Calculated properties

CaSn2Te3 in P-3m1, #164 was studied in LDA, where its lowest optical phonon frequency at Γ (imaginary shown as negative) equals 58.39 cm^-1.
CaZn3S2Se2 in Amm2, #38 was studied in PET-OMat-S (machine-learned potential), where its lowest optical phonon frequency at Γ (imaginary shown as negative) equals -48.00 cm^-1.
GaAl4AsSb4 in R3m, #160 ((0001) plane strained biaxially by -1.5%) was studied in r2SCAN, where its lowest optical phonon frequency at Γ (imaginary shown as negative) equals 39.02 cm^-1.
InAl3AsSb3 in R3m, #160 (keeping the GaAl3AsSb3 lattice) was studied in PET-OMAD-S (machine-learned potential), where its lowest optical phonon frequency at Γ (imaginary shown as negative) equals 23.75 cm^-1.
Within rigid-ion Morse (force field), Sr2ZrSnO6 in C2/m, #12 is found to have a lowest optical phonon frequency at Γ (imaginary shown as negative) of 46.02 cm^-1.
Within HISS, anti-CdI2-type Ta2C (+3.6% [11-20]/[1-100] shear strain) is found to have a lowest optical phonon frequency at Γ (imaginary shown as negative) of 126.2 cm^-1.
CuZnInSe3 in Cm, #8 was studied in PET-OMat-S+D3(BJ) (machine-learned potential), where its lowest optical phonon frequency at Γ (imaginary shown as negative) equals 46.63 cm^-1.
Within rVV10, SiSTe in R-3m, #166 is found to have a lowest optical phonon frequency at Γ (imaginary shown as negative) of 23.47 cm^-1.
Nb4V3Mo2 in P-3m1, #164 was studied in PET-OMAD-S (machine-learned potential), where its lowest optical phonon frequency at Γ (imaginary shown as negative) equals 97.82 cm^-1.
Within HSE06, Al2Ga2P2BiSb in Pmm2, #25 is found to have a lowest optical phonon frequency at Γ (imaginary shown as negative) of 53.84 cm^-1.
Within r2SCAN, HfTiNbIn in P4mm is found to have a lowest optical phonon frequency at Γ (imaginary shown as negative) of 115.9 cm^-1.
LiCu3TiTe4 in P-43m, #215 was studied in rev-vdW-DF2, where its lowest optical phonon frequency at Γ (imaginary shown as negative) equals 54.22 cm^-1.
Within PET-OMat-S (machine-learned potential), TiFe3Al2 in P4/mmm, #123 is found to have a lowest optical phonon frequency at Γ (imaginary shown as negative) of 149.0 cm^-1.
Within PBEsol, Ta4NbVC3 in P3m1, #156 is found to have a lowest optical phonon frequency at Γ (imaginary shown as negative) of 58.53 cm^-1, a basal-plane resistivity due to electron-phonon scattering at room temperature of 25.58 μΩ cm, a c-axis electron-phonon resistivity at room temperature of 27.16 μΩ cm, a λep of 0.214 and an electron mean free path (EMFP) at room temperature of 13.39 nm.
Within r2SCAN, Ti5Co in P4/mmm, #123 is found to have a lowest optical phonon frequency at Γ (imaginary shown as negative) of 109.3 cm^-1.
zinc-blende BP (-2.4% strain along [001], no Poisson relaxation) was studied in PET-MAD-S 1.6 (machine-learned potential), where its lowest optical phonon frequency at Γ (imaginary shown as negative) equals 825.9 cm^-1.
Within PBEsol, Ba2IrO4 in I4/mmm, #139 (+2.4% [100]/[001] shear strain) is found to have a lowest optical phonon frequency at Γ (imaginary shown as negative) of 94.65 cm^-1.
Within PET-OMat-S (machine-learned potential), Nb2CrMn in Fm-3m, #225 (+1% uniaxial deformation along [001]) is found to have a lowest optical phonon frequency at Γ (imaginary shown as negative) of 219.7 cm^-1.
Within LDA+U, 2H-AuAlO2 in P63/mmc, #194 is found to have a lowest optical phonon frequency at Γ (imaginary shown as negative) of 59.34 cm^-1.
Within r2SCAN, RbLuTe2 in R-3m, #166 (keeping the CsLuTe2 lattice) is found to have a lowest optical phonon frequency at Γ (imaginary shown as negative) of 50.68 cm^-1, an average electronic part of the relative permittivity of 5.645, a static refractive index n(0) averaged over directions of 2.376 and an extraordinary minus ordinary refractive index of -0.330.
Within HSE06, Sc4PSe3 in Pm-3m, #221 is found to have a lowest optical phonon frequency at Γ (imaginary shown as negative) of 79.42 cm^-1.
Within PBEsol, PbSi7C8 in F-43m is found to have a lowest optical phonon frequency at Γ (imaginary shown as negative) of 129.5 cm^-1, an average electronic part of the relative permittivity of 8.158, an average κL at room temperature of 117.7 W m⁻¹ K⁻¹, a Tr(κL)/3 at room temperature with zero isotopic mass variance of 126.5 W m⁻¹ K⁻¹, a static refractive index n(0) averaged over directions of 2.856 and an extraordinary minus ordinary refractive index of 0.000.
Within r2SCAN, Ge2Si3C3 in Pm is found to have a lowest optical phonon frequency at Γ (imaginary shown as negative) of 122.8 cm^-1.
BaCa in Cmmm was studied in SG4, where its lowest optical phonon frequency at Γ (imaginary shown as negative) equals 53.11 cm^-1.